crystal  case  functional  remark  (+2/+1) charge transition level above the VBM of 4H-SiC [eV]  (+1/0) charge transition level above the VBM of 4H-SiC [eV]  (0/-2) charge transition level above the VBM of 4H-SiC [eV]
C vacancy with added 2 H near the interface of nitrided SiO2 on the polar faces of 4H-SiC  Si-face 4H-SiC(0001)/nitrided SiO2 interface 1, 3.8 Å on the 4H-SiC side  r²SCAN  one site in one model; the same calculation in HSE06 missed its lab check  1.05  1.29  2.55